Compound & System & Functional & Remark & Result \\
\hline
amorphous SiO$_{2}$ surface bearing 4.1 OH groups per nm² & reaction O-[C4H12NSi]* + Hf(NMe2)4 → O-Hf(NMe2)3* + [C4H12NSi]NMe2 (Hf(NMe2)4 = tetrakis(dimethylamido)hafnium) at a full inhibitor layer of bis(dimethylamino)dimethylsilane (bound by SiMe2(NMe2)2 + H* → SiC4H12N* + C2H7N; 2.1 per nm²), surface cell area 1.45 nm², p = 10 Pa & transition-state theory on r²SCAN+rVV10 & not checked against measurements; one patch of a glass that a learned potential made; the slab has a lower form; with estimated vibrations & base-10 logarithm of the Arrhenius A factor for reaction from the adsorbed precursor state in s⁻¹ at 250 °C 11.2; log10(k/s⁻¹) from the adsorbed state at 250 °C -7.2 \\
bare Mo(110) & reaction Mo(CO)6 → Mo(CO)5* + CO* at a full inhibitor layer of benzenethiol (bound by PhSH → C6H5* + S* + ½ H2; 2.0 per nm²), 1.54 nm² cell, gas at 10 Pa & transition-state theory on r²SCAN+rVV10 & not checked against measurements; with estimated vibrations & base-10 logarithm of the Arrhenius A factor for reaction from the adsorbed precursor state in s⁻¹ at 250 °C 9.0; log10(k/s⁻¹) from the adsorbed state at 250 °C 5.7 \\
Ru(0001) (clean surface) & reaction Hf(OtBu)4 → Hf(OtBu)3* + OtBu* (Hf(OtBu)4 = tetrakis(tert-butoxo)hafnium) at a full inhibitor layer of pyridine (bound by pyridine → pyridine*; 2.5 per nm²), surface cell area 1.57 nm², p = 10 Pa & transition-state theory on r²SCAN+rVV10 & not checked against measurements; the inhibitors move aside, over an unknown barrier; with estimated vibrations & base-10 logarithm of the Arrhenius A factor for reaction from the adsorbed precursor state in s⁻¹ at 250 °C 11.8; log10(k/s⁻¹) from the adsorbed state at 250 °C -5.4 \\
bare Cu(111) & reaction Mo(NMe2)4 → Mo(NMe2)3* + NMe2* (Mo(NMe2)4 = tetrakis(dimethylamido)molybdenum), 0.88 nm² cell, gas at 10 Pa & transition-state theory on r²SCAN+rVV10 & this method missed its lab check on sticking probabilities; crowded by its periodic images; the saddle may be that of another motion & base-10 logarithm of the Arrhenius A factor for reaction from the adsorbed precursor state in s⁻¹ at 250 °C 13.8; log10(k/s⁻¹) from the adsorbed state at 250 °C 8.7 \\
w-CoO(0001) with a bridging OH density of 5.7 × 10¹⁴ cm⁻² (Co native oxide model) & reaction Hf(NEtMe)4 → Hf(NEtMe)3* + NEtMe* (with further changes of bonds; Hf(NEtMe)4 = tetrakis(ethylmethylamido)hafnium), surface cell area 1.40 nm², p = 10 Pa & transition-state theory on r²SCAN+rVV10 & this method missed its lab check on sticking probabilities; a higher saddle may lie on the way; includes a rearrangement of the surface; with estimated vibrations & base-10 logarithm of the Arrhenius A factor for reaction from the adsorbed precursor state in s⁻¹ at 250 °C 13.6; log10(k/s⁻¹) from the adsorbed state at 250 °C 5.2 \\
Cu$_{2}$O(100) with 5.6 bridging OH per 100 Å² (model for the native oxide on copper) & reaction HfCl4 → HfCl3* + Cl* at a full inhibitor layer of butanethiol (bound by BuSH + OH* → C4H9S* + H2O; 5.6 per nm²), surface cell area 1.43 nm², p = 10 Pa & transition-state theory on r²SCAN+rVV10 & not checked against measurements; from a constrained structure, not a true saddle; with estimated vibrations & base-10 logarithm of the Arrhenius A factor for reaction from the adsorbed precursor state in s⁻¹ at 250 °C 12.5; log10(k/s⁻¹) from the adsorbed state at 250 °C -21.5 \\
amorphous Si2N2O with 1.7 NH2, 3.4 OH and 3.4 NH per nm² & reaction O-H* + Ru(EtCp)2 → O-Ru(EtCp)* + EtCpH (Ru(EtCp)2 = bis(ethylcyclopentadienyl)ruthenium), 1.18 nm² cell, gas at 10 Pa & transition-state theory on r²SCAN+rVV10 & this method missed its lab check on sticking probabilities; its edge-sharing tetrahedra may be unusually reactive; one patch of a glass that a learned potential made; the slab has a lower form & base-10 logarithm of the Arrhenius A factor for reaction from the adsorbed precursor state in s⁻¹ at 250 °C 12.0; log10(k/s⁻¹) from the adsorbed state at 250 °C -7.7 \\
amorphous Al$_{2}$O$_{3}$ surface bearing 7.2 OH groups per nm² & reaction O-[C6H15Si]* + MoCl5 → O-MoCl4* + [C6H15Si]Cl at a full inhibitor layer of butyl(dimethylamino)dimethylsilane (bound by SiMe2(nBu)(NMe2) + H* → SiC6H15* + C2H7N; 2.7 per nm²), less one molecule per cell,, surface cell area 1.11 nm², p = 10 Pa & transition-state theory on r²SCAN+rVV10 & not checked against measurements; from a constrained structure, not a true saddle; one patch of a glass that a learned potential made; the reference layer relaxed to a lower form; the slab has a lower form; the true top may be higher; with estimated vibrations & base-10 logarithm of the Arrhenius A factor for reaction from the adsorbed precursor state in s⁻¹ at 400 °C 13.2; log10(k/s⁻¹) from the adsorbed state at 400 °C 0.2 \\
clean (100)-oriented TiN surface & reaction [C2H6N]* + RuCp2 → C5H5* + [C2H6N]Ru(C5H5) (RuCp2 = bis(cyclopentadienyl)ruthenium) at a full inhibitor layer of bis(dimethylamino)dimethylsilane (bound by SiMe2(NMe2)2 → SiC4H12N* + C2H6N*; 1.1 per nm²), surface cell area 1.78 nm², p = 10 Pa & transition-state theory on r²SCAN+rVV10 & not checked against measurements; a structure isn't fully relaxed; an upper limit; from a constrained structure, not a true saddle; its electronic state is in doubt; with estimated vibrations & base-10 logarithm of the Arrhenius A factor for reaction from the adsorbed precursor state in s⁻¹ at 250 °C 12.8; log10(k/s⁻¹) from the adsorbed state at 250 °C -20.7 \\
amorphous WO$_{3}$ with an OH density of 4.1 nm⁻², as a model of native W oxide & reaction [C4H10O3P]* + Ru(tmm)(CO)3 → [C4H10O3P]Ru(tmm)(CO)2* + CO (Ru(tmm)(CO)3 = tricarbonyl(trimethylenemethane)ruthenium) at a full inhibitor layer of butylphosphonic acid (bound by BuPO3H2 + OH* → PC4H10O3* + H2O; 1.4 per nm²), less one molecule per cell,, surface cell area 1.46 nm², p = 10 Pa & transition-state theory on r²SCAN+rVV10 & not checked against measurements; an unconfirmed saddle; one patch of a glass that a learned potential made; with estimated vibrations & base-10 logarithm of the Arrhenius A factor for reaction from the adsorbed precursor state in s⁻¹ at 250 °C 13.0; log10(k/s⁻¹) from the adsorbed state at 250 °C -8.3 \\
amorphous HfO$_{2}$ surface bearing 6.7 OH groups per nm² & reaction MoO2Cl2 → MoO2Cl* + Cl* at a full inhibitor layer of trimethoxy(propyl)silane (bound by Si(nPr)(OMe)3 + H* → SiC5H13O2* + CH4O; 2.5 per nm²), less one molecule per cell,, surface cell area 1.19 nm², p = 10 Pa & transition-state theory on r²SCAN+rVV10 & not checked against measurements; from a constrained structure, not a true saddle; one patch of a glass that a learned potential made; with estimated vibrations & base-10 logarithm of the Arrhenius A factor for reaction from the adsorbed precursor state in s⁻¹ at 400 °C 12.5; log10(k/s⁻¹) from the adsorbed state at 400 °C 9.5 \\
a-Si$_{3}$N$_{4}$ with 4.3 NH$_{2}$/nm² and 4.3 NH/nm² & reaction N-H* + Ru(tmm)(CO)3 → N-Ru(CO)3(tmm·H)* (Ru(tmm)(CO)3 = tricarbonyl(trimethylenemethane)ruthenium) at a full inhibitor layer of methanesulfonic acid (bound by MeSO3H + NH2* → CH3SO3* + NH3; 3.4 per nm²), less one molecule per cell,, surface cell area 1.16 nm², p = 10 Pa & transition-state theory on r²SCAN+rVV10 & not checked against measurements; its edge-sharing tetrahedra may be unusually reactive; one patch of a glass that a learned potential made; the slab has a lower form; with estimated vibrations & base-10 logarithm of the Arrhenius A factor for reaction from the adsorbed precursor state in s⁻¹ at 250 °C 13.2; log10(k/s⁻¹) from the adsorbed state at 250 °C -4.6 \\
bare W(110) & reaction [S]* + MoO2Cl2 → Cl* + [S]MoO2Cl* at a full inhibitor layer of butanethiol (bound by BuSH → C4H9* + S* + ½ H2; 2.7 per nm²), 1.48 nm² cell, gas at 10 Pa & transition-state theory on r²SCAN+rVV10 & not checked against measurements; from a constrained structure, not a true saddle; the adsorbed precursor is ionized, so this holds only at about one per cell; the top may be a constrained point on the way into the layer; with estimated vibrations & base-10 logarithm of the Arrhenius A factor for reaction from the adsorbed precursor state in s⁻¹ at 400 °C 11.6; log10(k/s⁻¹) from the adsorbed state at 400 °C 9.1 \\
2×1-reconstructed Si(100) with both atoms of each dimer terminated by one H apiece & reaction Si-H* + Mo(NMe2)4 → Si-NMe2* + MoH(NMe2)3 (Mo(NMe2)4 = tetrakis(dimethylamido)molybdenum), surface cell area 1.18 nm², p = 10 Pa & transition-state theory on r²SCAN+rVV10 & this method missed its lab check on sticking probabilities; an electron probably moves on adsorption; from a constrained structure, not a true saddle; with estimated vibrations & base-10 logarithm of the Arrhenius A factor for reaction from the adsorbed precursor state in s⁻¹ at 250 °C 13.3; log10(k/s⁻¹) from the adsorbed state at 250 °C 4.0 \\
hydroxylated monoclinic ZrO2(-111), with 4.5 bridging OH per nm² & reaction [C5H13O2Si]* + Hf(NMe2)4 → NMe2* + [C5H13O2Si]Hf(NMe2)3* (Hf(NMe2)4 = tetrakis(dimethylamido)hafnium) at a full inhibitor layer of trimethoxy(propyl)silane (bound by Si(nPr)(OMe)3 + H* → SiC5H13O2* + CH4O; 2.3 per nm²), 1.33 nm² cell, gas at 10 Pa & transition-state theory on r²SCAN+rVV10 & not checked against measurements; from a constrained structure, not a true saddle; with estimated vibrations & base-10 logarithm of the Arrhenius A factor for reaction from the adsorbed precursor state in s⁻¹ at 250 °C 7.1; log10(k/s⁻¹) from the adsorbed state at 250 °C -29.8 \\
amorphous TiO$_{2}$ surface bearing 4.1 OH groups per nm² & reaction O-[C4H12NSi]* + TiCl4 → O-TiCl3* + [C4H12NSi]Cl* at a full inhibitor layer of bis(dimethylamino)dimethylsilane (bound by SiMe2(NMe2)2 + H* → SiC4H12N* + C2H7N; 2.0 per nm²), less one molecule per cell,, surface cell area 1.46 nm², p = 10 Pa & transition-state theory on r²SCAN+rVV10 & not checked against measurements; one patch of a glass that a learned potential made; with estimated vibrations & base-10 logarithm of the Arrhenius A factor for reaction from the adsorbed precursor state in s⁻¹ at 250 °C 13.1; log10(k/s⁻¹) from the adsorbed state at 250 °C 2.6 \\
amorphous Ta$_{2}$O$_{5}$ surface bearing 4.7 OH groups per nm² & reaction O-[C3H9Si]* + HfCl4 → O-HfCl3* + [C3H9Si]Cl at a full inhibitor layer of (dimethylamino)trimethylsilane (bound by SiMe3(NMe2) + H* → SiC3H9* + C2H7N; 3.9 per nm²), less one molecule per cell,, surface cell area 1.27 nm², p = 10 Pa & transition-state theory on r²SCAN+rVV10 & not checked against measurements; one patch of a glass that a learned potential made; the slab has a lower form; with estimated vibrations & base-10 logarithm of the Arrhenius A factor for reaction from the adsorbed precursor state in s⁻¹ at 250 °C 13.1; log10(k/s⁻¹) from the adsorbed state at 250 °C -6.8 \\
bare (001) face of TiSi$_{2}$ in the C54 structure (Strukturbericht notation) & reaction Ru(cymene)(chd) → Ru(cymene)* + chd* (with further changes of bonds; Ru(cymene)(chd) = (1,3-cyclohexadiene)(p-cymene)ruthenium), surface cell area 1.57 nm², p = 10 Pa & transition-state theory on r²SCAN+rVV10 & this method missed its lab check on sticking probabilities; a higher saddle may lie on the way; the adsorbed molecule has a nearly broken bond; the slab has a lower form; with estimated vibrations & base-10 logarithm of the Arrhenius A factor for reaction from the adsorbed precursor state in s⁻¹ at 250 °C 13.1; log10(k/s⁻¹) from the adsorbed state at 250 °C 6.5 \\